First-principles data

intermetallic TaW (#65), -4.5% uniaxial strain along [010], other dimensions held / EAM (force field) / strain energy per atom: 46.29 meV per atom / uniaxial stress (tension positive): -20.47 GPa
Si7Ge (#215), -2.4% biaxial strain in the (001) plane / Tersoff (force field) / strain energy per atom: 10.80 meV per atom / mean in-plane stress σ∥ (positive = tensile): -3.573 GPa
gold indium oxide (AuInO3) (#15), -1% biaxial strain in the (010) plane / DFT (PBE) / strain energy per atom: 1.968 meV per atom / mean in-plane stress σ∥ (positive = tensile): -1.910 GPa
indium aluminum oxide (InAl3O6) (#146), +2.4% biaxial strain in the (0001) plane, other dimensions held / MACE-MPA-0 (machine-learned potential) / strain energy per atom: 17.74 meV per atom / mean in-plane stress σ∥ (positive = tensile): 11.46 GPa
β-germanium nitride, +0.75% biaxial strain in the (0001) plane / PET-MAD-S 1.6 (machine-learned potential) / strain energy per atom: 1.762 meV per atom / mean in-plane stress σ∥ (positive = tensile): 3.035 GPa
Sn2CSi (#160), +0.5% biaxial strain in the (0001) plane / PET-OMAD-S (machine-learned potential) / strain energy per atom: 0.466 meV per atom / mean in-plane stress σ∥ (positive = tensile): 0.706 GPa
NiCoAl (F-43m), -2.25% biaxial strain in the (001) plane, other dimensions held / EAM (force field) / strain energy per atom: 19.35 meV per atom / mean in-plane stress σ∥ (positive = tensile): -10.53 GPa
WTi3Se5TeS2 (#156), +3% shear strain between [1-100] and [0001] / DFT-LDA (remark: doubtful: it includes the strain energy of another functional's geometry) / strain energy per atom: 0.036 meV per atom
intermetallic Pt2NiAg2Cu7 (#47), -2.4% biaxial strain in the (001) plane / EAM (force field) / strain energy per atom: 5.467 meV per atom / mean in-plane stress σ∥ (positive = tensile): -3.109 GPa
Ga4TeSe2S (R3m), +1.2% biaxial strain in the (0001) plane / CHGNet 0.3.0+D3(BJ) (machine-learned potential) / strain energy per atom: 0.665 meV per atom / mean in-plane stress σ∥ (positive = tensile): 0.434 GPa
ZnAl2O4 spinel (Fd-3m), +0.75% uniaxial strain along [111] / DFT (PBEsol) / strain energy per atom: 0.512 meV per atom / uniaxial stress (tension positive): 2.526 GPa
L12 Fe3Pt, +1% biaxial strain in the (001) plane / EAM (force field) / strain energy per atom: 0.204 meV per atom / mean in-plane stress σ∥ (positive = tensile): 0.130 GPa
Ga2AlPAs2 (#156), +2.4% uniaxial strain along [0001], other dimensions held / PW91 / strain energy per atom: 5.569 meV per atom / uniaxial stress (tension positive): 3.230 GPa
intermetallic GaAl (#166), -1% biaxial strain in the (0001) plane / PET-OMAD-S (machine-learned potential) / strain energy per atom: 0.823 meV per atom / mean in-plane stress σ∥ (positive = tensile): -0.796 GPa
C3Si2 (#160), +1.5% biaxial strain in the (0001) plane, other dimensions held / MEAM (force field) / strain energy per atom: 5.977 meV per atom / mean in-plane stress σ∥ (positive = tensile): 6.946 GPa
HfSnS2Se2, atomically thin sheet, +1% uniaxial strain in its plane, at right angles to a shortest lattice vector / PET-OMAD-S (machine-learned potential) / strain energy per atom: 0.699 meV per atom / 2D uniaxial stress σ (positive in tension): 0.544 N/m
lutetium indium tantalum oxide (LuInTa2O8) (#3), +3% biaxial strain in the (001) plane, other dimensions held / PET-OMat-S+D3(BJ) (machine-learned potential) / strain energy per atom: 24.50 meV per atom / mean in-plane stress σ∥ (positive = tensile): 9.874 GPa
CuNi3In2 (P-6m2), +1% biaxial strain in the (0001) plane / SevenNet-l3i5 (machine-learned potential) / strain energy per atom: 2.113 meV per atom / mean in-plane stress σ∥ (positive = tensile): 2.077 GPa
tantalum molybdenum chromium nitride (Ta3Mo2CrN6) (#12), -1.5% biaxial strain in the (001) plane / PET-OMat-S (machine-learned potential) / strain energy per atom: 7.777 meV per atom / mean in-plane stress σ∥ (positive = tensile): -8.513 GPa
indium gallium aluminum nitride (In5GaAl2N8) (#8), -3.6% biaxial strain in the (001) plane / GFN1-xTB (tight binding) / strain energy per atom: 17.71 meV per atom / mean in-plane stress σ∥ (positive = tensile): -5.251 GPa
TaNb3As2P2 (#8), +1.6% uniaxial strain along [100] / PET-OMat-S (machine-learned potential) / strain energy per atom: 2.501 meV per atom / uniaxial stress (tension positive): 2.942 GPa
3R-molybdenum disulfide, +0.8% uniaxial strain along [11-20] / PET-OMAD-S+D3(BJ) (machine-learned potential) / strain energy per atom: 0.661 meV per atom / uniaxial stress (tension positive): 1.708 GPa
potassium sodium iodide (KNaI2) (#166), +1.5% biaxial strain in the (0001) plane / PET-MAD-S 1.6 (machine-learned potential) / strain energy per atom: 1.210 meV per atom / mean in-plane stress σ∥ (positive = tensile): 0.339 GPa
ZrSi2N4 (#6), -1.2% uniaxial strain along [010] / PET-OMat-S (machine-learned potential) / strain energy per atom: 1.904 meV per atom / uniaxial stress (tension positive): -4.169 GPa
magnesium zinc oxide (MgZnO2) (#123), -2.4% uniaxial strain along [110] / rigid-ion Morse (force field) / strain energy per atom: 4.651 meV per atom / uniaxial stress (tension positive): -6.994 GPa
SnGe9Si6 (P3m1), +1.2% biaxial strain in the (0001) plane / DFT (PBE) / strain energy per atom: 3.334 meV per atom / mean in-plane stress σ∥ (positive = tensile): 1.922 GPa
Hf2PtNiSn2 (R3m), -1.5% biaxial strain in the (0001) plane / MACE-MPA-0 (machine-learned potential) / strain energy per atom: 7.117 meV per atom / mean in-plane stress σ∥ (positive = tensile): -3.819 GPa
zirconium disulfide (#164), -0.75% biaxial strain in the (0001) plane / r2SCAN meta-GGA (remark: doubtful: it includes the strain energy of another functional's geometry) / strain energy per atom: 7.475 meV per atom
intermetallic W3Mo (#10), +3% shear strain between [001] and [010] / EAM (force field) / strain energy per atom: 6.572 meV per atom / shear stress τ: 4.426 GPa
SiGe (P-6m2), +2.4% biaxial strain in the (10-10) plane, other dimensions held / GFN1-xTB (tight binding) / strain energy per atom: 14.11 meV per atom / mean in-plane stress σ∥ (positive = tensile): 3.798 GPa
CsRb3H4 (Pm-3m), +0.75% uniaxial strain along [110] / PET-OMat-S+D3(BJ) (machine-learned potential) / strain energy per atom: 0.083 meV per atom / uniaxial stress (tension positive): 0.131 GPa
barium titanium lead oxide (Ba2TiPbO6) (#38), +6.75% shear strain between [001] and [010] / MACE-MPA-0 (machine-learned potential) / strain energy per atom: 7.082 meV per atom / shear stress τ: 1.998 GPa